First-principles data

| Crystal | System | Theory | Remark | Result |
|---|---|---|---|---|
| outdiffusion of atomic nitrogen at the aluminum/scandium-terminated Al$_{3}$Sc(111) surface | the most weakly bound atom of an adsorbed layer of 4.6 N atoms/nm² (4 per cell), with the others left on the surface, from its most stable site up to 2.15 Å deep to that on the surface | BEEF-vdW + harmonic transition-state theory on rescaled rev-vdW-DF2 geometries and vibrations | not checked against measurements | log10 of the rate constant in s⁻¹ (200 °C) 5.6; log10 of the rate constant in s⁻¹ (300 °C) 6.9; log10 of the rate constant in s⁻¹ (400 °C) 7.8 |
| a-SiN:H with 20 at.% H (Si$_{44}$N$_{62}$H$_{26}$ model) | reaction Si-N + NH3 → Si-NH2 + H-N of one molecule with one Si-N bond, at one 1.79 Å bond picked for a low transition state and for a low product, with the attacked Si bonded to 1 H and 3 N, and the leaving N to 1 H and 2 Si at angles of 109° and 136° to the bond | transition-state theory on r2SCAN+rVV10 | not checked against measurements; the glass is a bond-switching model; may be several orders of magnitude too high; no tunnelling or back reaction | log10 of the rate constant in s⁻¹ (once the molecule is beside the bond, 25 °C) 2.3 |
| outward oxygen transport at the (110)-oriented rhodium surface | 1.6 O atoms/nm², from its most stable site 2.15 to 4.3 Å deep to that up to 2.15 Å deep | rev-vdW-DF2 + harmonic transition-state theory | - | log10 of the rate constant in s⁻¹ (200 °C) 2.6; log10 of the rate constant in s⁻¹ (300 °C) 4.5; log10 of the rate constant in s⁻¹ (400 °C) 5.8 |
| outward diffusion of C at the Mo(110) surface | 1.8 C atoms/nm², from its most stable site up to 2.15 Å deep to that on the surface | rev-vdW-DF2 + harmonic transition-state theory | - | log10 of the rate constant in s⁻¹ (200 °C) 2.4; log10 of the rate constant in s⁻¹ (300 °C) 4.3; log10 of the rate constant in s⁻¹ (400 °C) 5.6 |
| H diffusion into the Si-terminated C54-TiSi$_{2}$(111) surface | axes a < b < c, 1.5 H atoms/nm², from its most stable site on the surface to that up to 2.15 Å deep, no tunneling | RPBE + harmonic transition-state theory on rescaled rev-vdW-DF2 geometries and vibrations | not checked against measurements; the clean surface is partly reconstructed | log10 of the rate constant in s⁻¹ (200 °C) 4.6; log10 of the rate constant in s⁻¹ (300 °C) 6.1; log10 of the rate constant in s⁻¹ (400 °C) 7.1 |
| inward diffusion of H at the Si-terminated CoSi2(111) surface | 2.0 H atoms/nm², from its most stable site up to 2.58 Å deep to that 2.58 to 5.16 Å deep, no tunneling | r2SCAN+rVV10 + harmonic transition-state theory on rescaled rev-vdW-DF2 geometries and vibrations | not checked against measurements; the thin clean slab is slightly more stable with its upper planes slid | log10 of the rate constant in s⁻¹ (200 °C) 10.7; log10 of the rate constant in s⁻¹ (300 °C) 11.2; log10 of the rate constant in s⁻¹ (400 °C) 11.6 |
| inward migration of Cl at the RuAl(100) surface with Al termination | 1.4 Cl atoms/nm², from its most stable site up to 2.15 Å deep to that 2.15 to 4.3 Å deep | r2SCAN+rVV10 + harmonic transition-state theory on rescaled rev-vdW-DF2 geometries and vibrations | not checked against measurements; a host atom moved far off its site; the saddle leads to a state with a displaced host atom | log10 of the rate constant in s⁻¹ (200 °C) -2.4; log10 of the rate constant in s⁻¹ (300 °C) 0.2; log10 of the rate constant in s⁻¹ (400 °C) 2.0 |
| N diffusion into the stepped Ir(211) surface | 1.4 N atoms/nm², from its most stable site on the surface to that up to 2.15 Å deep | r2SCAN+rVV10 + harmonic transition-state theory on rescaled rev-vdW-DF2 geometries and vibrations | - | log10 of the rate constant in s⁻¹ (200 °C) -13.9; log10 of the rate constant in s⁻¹ (300 °C) -9.3; log10 of the rate constant in s⁻¹ (400 °C) -6.0 |
| N migration at Cu(100) (toward the bulk) | 1.7 N atoms/nm², from its most stable site up to 2.15 Å deep to that 2.15 to 4.3 Å deep | rev-vdW-DF2 + harmonic transition-state theory | - | log10 of the rate constant in s⁻¹ (200 °C) 7.6; log10 of the rate constant in s⁻¹ (300 °C) 8.5; log10 of the rate constant in s⁻¹ (400 °C) 9.2 |
| outdiffusion of atomic hydrogen at the aluminum/iridium-terminated IrAl(110) surface | 2.0 H atoms/nm², from its most stable site 2.15 to 4.3 Å deep to that up to 2.15 Å deep, no tunneling | BEEF-vdW + harmonic transition-state theory on rescaled rev-vdW-DF2 geometries and vibrations | not checked against measurements | log10 of the rate constant in s⁻¹ (200 °C) 9.9; log10 of the rate constant in s⁻¹ (300 °C) 10.5; log10 of the rate constant in s⁻¹ (400 °C) 10.8 |
| a-SiCN:H with 21 at.% H (modeled as Si$_{46}$N$_{32}$C$_{26}$H$_{28}$) | reaction Si-H + NH3 → Si-NH2 + H2 of one molecule with one Si-H bond, at one 1.49 Å bond picked for a low transition state, with the attacked Si bonded to 1 H and 3 N, and the leaving H to 1 Si | transition-state theory on r2SCAN+rVV10 | not checked against measurements; the glass is a bond-switching model; other bonds change too; this glass's gap and easiest reactions may be those of defects; may be several orders of magnitude too high; the highest of 2 saddles; no tunnelling or back reaction | log10 of the rate constant in s⁻¹ (once the molecule is beside the bond, 25 °C) -3.9; log10 of the rate per bond in s⁻¹ (in equilibrium with the gas at 1 bar, 25 °C) -4.0 |
| B migration at Ru(0001) (toward the bulk) | 1.7 B atoms/nm², from its most stable site up to 2.15 Å deep to that 2.15 to 4.3 Å deep | r2SCAN+rVV10 + harmonic transition-state theory on rescaled rev-vdW-DF2 geometries and vibrations | not checked against measurements | log10 of the rate constant in s⁻¹ (200 °C) -16.3; log10 of the rate constant in s⁻¹ (300 °C) -11.2; log10 of the rate constant in s⁻¹ (400 °C) -7.6 |